- amorphous phase of InGaZnO4 (270 K/ps quench), In atom (bonded to 5 O; to 6 O without the defect; 2.54 Å from the defect) at an O vacancy holding one H (charge -1; as H on metal; the missing O was bonded to 2 In and 1 Ga; nearest metals Zn at 1.7 Å, In at 2.0 Å, In at 2.5 Å, Zn at 3.0 Å and Ga at 3.5 Å): LAK on r2SCAN geometries (remark: such values missed their lab check, which had only other elements; a learned potential made the glass; it may ionize in a larger cell; metals trap two of the electrons, and in HSE06 such forms are almost never as stable as charge +1) C_Q(¹¹⁵In) 205 MHz